Computed values

- Au$_{2}$Ni$_{4}$Si$_{7}$ (C2/m, monoclinic), (001)-oriented surface, 22.4 Å thin film: LDA density of states within about 0.2 eV of the Fermi level 0.320 states/eV per atom
- Ir3PtAl4 (P4/mmm), (110) surface, 4.1 Å film: HSE06 density of states within about 0.2 eV of the Fermi level 0.412 states/eV per atom
- ordered Zr$_{0.5}$Ti$_{0.5}$N (I4$_{1}$/amd, tetragonal), (001)-oriented surface, 8.8 Å thin film: LDA density of states within about 0.2 eV of the Fermi level 0.525 states/eV per atom
- MnAgSe$_{2}$ (P$\bar{3}$m1, trigonal), (10$\bar{1}$0)-oriented surface, 9.8 Å thin film: r2SCAN+rVV10 density of states within about 0.2 eV of the Fermi level 0.288 states/eV per atom, spin polarisation near the Fermi level 99.59 %, largest spin moment on one atom 4.294 μB
- CoRuY$_{2}$ (Fm$\bar{3}$m, cubic), (110)-oriented surface, 11.8 Å thin film: PBEsol density of states within about 0.2 eV of the Fermi level 0.984 states/eV per atom, spin polarisation near the Fermi level -25.91 %, largest spin moment on one atom 0.640 μB
- UPb2 (Cmmm): LDA density of states within about 0.2 eV of the Fermi level 2.366 states/eV per atom, spin polarisation near the Fermi level 69.30 %, largest spin moment on one atom 2.344 μB
- La$_{2}$AsSe (I4$_{1}$/amd, tetragonal), (001)-oriented surface, 9.1 Å thin film: rev-vdW-DF2 density of states within about 0.2 eV of the Fermi level 0.383 states/eV per atom
- RhNi3 (Pmmn), (001) surface, 8.8 Å film: PBEsol density of states within about 0.2 eV of the Fermi level 1.611 states/eV per atom, spin polarisation near the Fermi level -62.44 %, largest spin moment on one atom 0.829 μB
- IrGaGe2 (Cmcm), (110) surface, 10.7 Å film: BLYP density of states within about 0.2 eV of the Fermi level 0.302 states/eV per atom
- VSiTe (P4/nmm), sheet, 2 layers: rVV10 density of states within about 0.2 eV of the Fermi level 0.680 states/eV per atom
- ZrNb4Mn5 (P4/mmm), (110) surface, 6.5 Å film: r²SCAN density of states within about 0.2 eV of the Fermi level 0.713 states/eV per atom, spin polarisation near the Fermi level -9.86 %, largest spin moment on one atom 3.121 μB
- RhTiAs (P$\bar{6}$2m, hexagonal), (10$\bar{1}$0)-oriented surface, 11.1 Å thin film: PBEsol density of states within about 0.2 eV of the Fermi level 0.974 states/eV per atom
- RhZrMg (Pnma, orthorhombic), (001)-oriented surface, 16.3 Å thin film: r2SCAN+rVV10 density of states within about 0.2 eV of the Fermi level 0.667 states/eV per atom
- Rh$_{2}$Ti$_{2}$Y (I4/mmm, tetragonal): TM density of states within about 0.2 eV of the Fermi level 1.016 states/eV per atom
- In$_{2}$MgP$_{2}$ (P6$_{3}$/mmc, hexagonal), (10$\bar{1}$0)-oriented surface, 10.2 Å thin film: r2SCAN+D4 density of states within about 0.2 eV of the Fermi level 0.577 states/eV per atom
- AgBa$_{2}$Si (R3m, rhombohedral): HSEsol density of states within about 0.2 eV of the Fermi level 0.437 states/eV per atom, mean Fermi velocity 3.497 10⁵ m/s
- La3GaO (C2/m), (010) surface, 8.7 Å film: r²SCAN density of states within about 0.2 eV of the Fermi level 0.882 states/eV per atom
- CuMo (P4/mmm, tetragonal), (110)-oriented surface, 9.1 Å thin film: r²SCAN density of states within about 0.2 eV of the Fermi level 1.149 states/eV per atom
- WNbTaSi$_{6}$ (Fmm2, orthorhombic), (100)-oriented surface, 6.9 Å thin film: r2SCAN+D3(BJ)-ATM+SOC density of states within about 0.2 eV of the Fermi level 0.556 states/eV per atom
- TiTa2 (I4/mmm), (110) surface, 7.0 Å film: r2SCAN+SOC density of states within about 0.2 eV of the Fermi level 1.545 states/eV per atom
- ZrNbSb (Pnma), (100) surface, 3.7 Å film: mBEEF (remark: doubtful) density of states within about 0.2 eV of the Fermi level 0.831 states/eV per atom
- Mo$_{2}$W$_{3}$V$_{3}$ (Immm, orthorhombic): r²SCAN density of states within about 0.2 eV of the Fermi level 0.539 states/eV per atom
- CuPt$_{2}$W (P4/mmm, tetragonal), (110)-oriented surface, 5.9 Å thin film: r²SCAN density of states within about 0.2 eV of the Fermi level 0.503 states/eV per atom
- Fe2Co2PtNi (P-3m1), (11-20) surface, 8.1 Å film: HISS (remark: doubtful: the cells may be in different spin or electronic states, so their differences needn't come from the stated change) density of states within about 0.2 eV of the Fermi level 0.166 states/eV per atom, spin polarisation near the Fermi level 44.23 %
- CoLaBC (P4/nmm, tetragonal), (001)-oriented surface, 7.7 Å thin film: PBEsol density of states within about 0.2 eV of the Fermi level 0.961 states/eV per atom, largest spin moment on one atom 0.168 μB
- AlPt$_{2}$Ba$_{2}$ (R$\bar{3}$m, rhombohedral), (11$\bar{2}$0)-oriented surface, 8.7 Å thin film: r2SCAN+SOC density of states within about 0.2 eV of the Fermi level 0.695 states/eV per atom
- Sn$_{3}$AgNi$_{3}$ (Cm, monoclinic), (010)-oriented surface, 8.2 Å thin film: WC density of states within about 0.2 eV of the Fermi level 0.656 states/eV per atom
- W$_{8}$Nb (I4/mmm, tetragonal), (100)-oriented surface, 4.8 Å thin film: r²SCAN density of states within about 0.2 eV of the Fermi level 1.475 states/eV per atom
- Ga$_{4}$Cu$_{2}$NiSr (R$\bar{3}$m, rhombohedral), (10$\bar{1}$0)-oriented surface, 4.7 Å thin film: r²SCAN (remark: doubtful) density of states within about 0.2 eV of the Fermi level 0.368 states/eV per atom
- FeNi4Al (C2/m), (100) surface, 3.8 Å film: PBEsol+SOC density of states within about 0.2 eV of the Fermi level 0.988 states/eV per atom, largest spin moment on one atom 2.658 μB, largest orbital moment on one atom, in size 0.057 μB
- NbTaSi, thin (110)-oriented layer, ~9 Å slab cut parallel to {112} of the tetragonal parent structure, with Zr occupying the outermost Ta sites: PBEsol density of states within about 0.2 eV of the Fermi level 0.843 states/eV per atom
- GaPt$_{2}$YGe (P4/nmm, tetragonal), (100)-oriented surface, 4.1 Å thin film: r²SCAN density of states within about 0.2 eV of the Fermi level 0.497 states/eV per atom